Task: estimate the transition-state theory on r²SCAN+rVV10 result for one Kr atom in B/P co-doped amorphous silica (3 B and 2 P per 14 Si, Si₂₈B₆P₄O₇₅ supercell) (at one cell's bottleneck, in a ring of 7 Si, 1 B and 8 O atoms, centred 1.66 Å from the nearest atom of the undisturbed glass, closest contact Kr to B 2.58 Å) (remark: not checked against measurements; the glass is a bond-switching model; uncertain by an order of magnitude or more; a real film may be far more permeable).
Answer: log10 of the permeability in mol/(m s Pa) (that cell's, dilute gas, 25 °C) -53.9, log10 of the permeability in mol/(m s Pa) (that cell's, dilute gas, 200 °C) -39.3, log10 of the permeability in mol/(m s Pa) (that cell's, dilute gas, 400 °C) -31.9 and log10 of the permeability in mol/(m s Pa) (that cell's, dilute gas, 900 °C) -24.3

Task: estimate the transition-state theory on HSE06-D3(BJ)//r²SCAN+rVV10 result for the ligand transfer F* + SiCl(CH3)3 → Cl* + SiF(CH3)3, which hands Cl to a top Zr atom (originally bonded to 6 F) on β-ZrF₄ (100) facet (1.54 nm² cell) (remark: r2SCAN+rVV10 missed its lab check on barriers; a lower path may exist).
Answer: log10 of the rate constant of crossing the barrier in s⁻¹ (from the adsorbed state, 150 °C) 0.5, log10 of the rate constant of crossing the barrier in s⁻¹ (from the adsorbed state, 250 °C) 2.8 and log10 of the rate constant of crossing the barrier in s⁻¹ (from the adsorbed state, 350 °C) 4.4

Task: estimate the r²SCAN result for an O atom (bonded to 3 Ga; 3.46 Å from the defect) at interstitial H (charge -1; as a hydroxyl; nearest metals Ga at 2.4 Å, Ga at 2.6 Å, Ga at 2.7 Å, Ga at 2.8 Å and Ga at 2.9 Å) in amorphous Ga2O3 (remark: not checked against measurements; a learned potential made the glass; metals trap two of the electrons, and in HSE06 such forms are almost never as stable as charge +1; includes a lasting rearrangement of the glass; without the cell's charged background, about 0.2 eV higher per unit of positive charge; with the core hole its sign may differ).
Answer: initial-state O 1s binding-energy shift (relative to its element's mean in the defect-free film) -0.05 eV and initial-state O 1s binding-energy shift (relative to the same atom without the defect) -0.27 eV

Task: estimate the ωB97M-V/SMD//B3LYP-D4 result for the first transition state in the aqueous oxidation of the In-P bond of In(OH)2(H2O)-PH2 (a cluster model of InP) by H2O2 with H3O⁺ (3 further explicit waters, etchant at 1 mol/L, its parts already together, multistep oxidation; at this point: P-O forms, O-O breaks and 2 H transfers) (remark: probably too high, as this functional overestimates saddles with a long O-O bond).
Answer: In-P Wiberg bond order (bond to the leaving group) 0.83, intrinsic atomic orbital charge on the central In 1.41 e and intrinsic atomic orbital charge on the leaving P -0.07 e

Q: What does r²SCAN+rVV10 give for the reaction Hf(HCOO)3* + F* + HCOOH(g) → Hf(HCOO)4* + HF(g) at a top Hf atom (originally bonded to 5 F and 1 O) on am-HfO₂ with 6.7 F per nm² of surface (1.19 nm² cell) (remark: not checked against measurements; a state may be metastable; one patch of a glass that a learned potential made; the surface is metastable, as it has a lower form)?
A: The reaction energy of the ligand's uptake is 0.23 eV.

Task: estimate the r²SCAN+rVV10 result for RuCp2 adsorbed on bare Rh(111) (coverage 1.01 per nm², reacted: split into RuC10H8 (on Rh) and 2 × H (on Rh), 2 C-H bonds opened) (remark: this method missed its lab check; other products may be lower).
Answer: reactive adsorption energy from the gas (negative if exothermic) -2.64 eV

Q: What does r²SCAN+rVV10 give for the band of the Si-H stretch of SiH bonded to three Si (one mode per cell) at the reacting site after the step SiH4(g) → SiH3* + H* (at two bonded surface atoms (bare Si and bare Si)) on otherwise H-covered Si(110) (1.3 nm² cell) (remark: the product may have lower forms)?
A: The harmonic wavenumber is 2140 cm-1, the anharmonic wavenumber (Morse estimate) is 2060 cm-1 and the harmonic wavenumber with D in place of H is 1539 cm-1.

Q: What does HSE06 on r²SCAN+rVV10 geometries give for polar o-Hf₀.₅Zr₀.₅O₂ with 6.25% of the cations replaced by Ce ((001) film at -2% biaxial strain, one quasi-random Hf15Zr15Ce2O64 cell, lowest unconstrained path found for polarization reversal in 32 formula units)?
A: The calculated band gap (at the transition state) is 4.20 eV.

Task: estimate the ωB97M-V//ωB97X-D3(BJ) result for the reaction VOCl₃(g) + Si₂H₆(g) → VO(SiH₃)Cl₂(g) + SiH₃Cl(g) (remark: not checked against measurements).
Answer: activation enthalpy at 298 K (from separated reactants, singlet path) 131.9 kJ/mol

Q: What does LAK on r²SCAN geometries give for an O atom (neighbours Zn at 1.99 Å (which has 4 O), In at 2.06 Å (4 O), In at 2.18 Å (6 O), In at 2.18 Å (6 O); 3.22 Å from the defect) at an O vacancy (charge +1; the missing O was bonded to 3 In and 1 Zn; nearest metals Zn at 2.0 Å, In at 2.1 Å, In at 2.6 Å, In at 3.1 Å and Zn at 3.6 Å) in amorphous In-Ga-Zn oxide (In:Ga:Zn = 4:2:3) (remark: not checked against measurements; a learned potential made the glass; it may ionize in a larger cell; this form is never the stable one in HSE06)?
A: The isotropic ¹⁷O hyperfine coupling is -37.9 MHz, the principal ¹⁷O hyperfine value (smallest in size) is -30.9 MHz, the principal ¹⁷O hyperfine value (middle in size) is -31.2 MHz and the principal ¹⁷O hyperfine value (largest in size) is -51.7 MHz.

Q: What does LDA on r²SCAN+rVV10 geometries give for an unsupported 6-cation-layer (100) slab cleaved from ferroelectric o-ZrO₂ (Pca21) (polar axis c, 1×2 cell, bare, doped with 1 La for Zr and 1 interstitial H per 51 Å² cell, dopants in the outermost cation layer) (remark: not checked against measurements; the doped film is only metastable)?
A: The solution energy (taking up hexagonal La2O3 and H2O and giving off monoclinic ZrO2) is -2.132 eV per La and the change on doping in the vacuum-level step (face near the dopants minus far face) is -0.87 eV.

Task: estimate the rev-vdW-DF2 with spin-orbit coupling result for a 60°-aligned WSe₂ (bottom)/MoSe₂ (top) heterobilayer with stacking order AbA-CbC (sites lettered from the bottom, anions in capitals, strained to a common lattice, doped by two symmetric gates, carriers at 300 K, atoms held fixed, steps are vacuum above minus below, each extrapolated to the plane midway between the outermost atoms) (remark: the same calculation in r2SCAN+rVV10 missed its lab check).
Answer: electrostatic potential step with 3×10¹³ holes per cm² -202.8 mV, electrostatic potential step with 1×10¹³ holes per cm² -120.2 mV, electrostatic potential step with 0.3×10¹³ holes per cm² -63.8 mV, electrostatic potential step with no carriers -39.0 mV, electrostatic potential step with 0.3×10¹³ electrons per cm² -48.6 mV and electrostatic potential step with 1×10¹³ electrons per cm² -67.9 mV

Q: What does r²SCAN ΔSCF on r²SCAN+rVV10 geometries give for a Cl atom (bonded to Si, and to Mg of the surface; one of 4 alike) of intact adsorbed SiCl4 on clean MgO(100) (coverage 0.71 per nm²) (remark: not checked against measurements; a bond of the surface opens)?
A: The core-level Cl 2p3/2 binding-energy shift (relative to Cl bonded to Si in gaseous SiCl4) is -2.84 eV, the initial-state part of the Cl 2p3/2 shift (relative to Cl bonded to Si in gaseous SiCl4) is -1.64 eV and the final-state (screening) part of the Cl 2p3/2 shift (relative to Cl bonded to Si in gaseous SiCl4) is -1.20 eV.

Q: What does B3LYP-D4/C-PCM with 12 explicit outer waters give for aqueous-phase [TiF₂(H₂O)₄]2+ (octahedral, singlet)?
A: The mean bond length from Ti to F is 1.793 Å, the mean bond length from Ti to water is 2.026 Å, the number of hydrogen bonds donated to the outer waters is 8 and the number of hydrogen bonds accepted from the outer waters is 1.

Task: estimate the B2GP-PLYP-D3(BJ)//ωB97X-D3(BJ) result for the F⁻ + RhF₂⁺ ion-pair channel of gas-phase RhF₃ under electron impact (remark: not checked against measurements).
Answer: thermochemical threshold energy at 0 K 9.87 eV

Q: What does rev-vdW-DF2 give for acetic acid adsorbed on TiN(111), with a full layer of O in the places of the next N (coverage 1.08 per nm², reacted: split into C2H3O2 (on Ti) and H (on O), 1 O-H bond opened) (remark: not checked against measurements; an idealized termination; other products may be lower)?
A: The reactive adsorption energy from the gas (negative if exothermic) is -1.10 eV.